Computed values

formula  space group  case  experiment  method  remark  result
RbOH  Cmcm, #63  +1% biaxial strain in the (001) plane  -  PBE  -  mean electron effective mass 0.48 m_e
TiVO4  C2/c  -  -  r²SCAN  -  net magnetic moment 0.2 μB/atom
ordered Mg0.5Zn0.5Se  P3m1, #156  -  -  PBE  -  volume 25 Å³/atom
GaInAsSb  R3m, #160  -  -  PBE  without LO-TO splitting  highest zone-center phonon frequency 228 cm-1
Ge2SbGaTe5  P3m1  P3m1 order with 30% unlike pairs  -  rev-vdW-DF2  -  density 6.262 g/cm³; mean distance to the nearest neighbour 2.897 Å; lattice constant a 4.175 Å; lattice constant c 34.25 Å
ordered Al0.75Ga0.25As  P-43m, #215  +4.5% biaxial strain in the (111) plane  -  PBEsol+D3(BJ)  doubtful: it includes the strain energy of another functional's geometry  energy relative to the unstrained cell 80.74 meV/atom
ordered Sn0.5Ge0.125Si0.375  Pmm2, #25  -1.2% biaxial strain in the (010) plane  -  PBEsol  -  energy relative to the unstrained cell 2.720 meV/atom; mean in-plane stress, positive in tension -1.350 GPa
Co3GeSnS2  R-3m  -1.5% biaxial strain in the (0001) plane  -  HSEsol  -  net magnetic moment 0.1 μB/atom
α-Ga2O3  -  -  band gap = 5.1 eV (α, corundum)  PBEsol  -  computed band gap 2.7 eV
HfSnS4  P-3m1, #164  +1.6% uniaxial strain along [11-20]  -  r²SCAN  -  mean electron effective mass 0.48 m_e
ordered In0.5Ga0.5S  -  isolated sheet  -  LDA  -  lowest optical phonon at the zone centre (negative if imaginary) 54.39 cm⁻¹
LaCuCr3O8  P3m1  -  -  r²SCAN  -  largest spin moment on one atom 2.480 μB